Simulation summary

Calculations on Pd/Pt(111) under +1.5% strain at 180 °C with RPBE harmonic vibrations yield a M-CO stretch of atop CO of 445 cm⁻¹.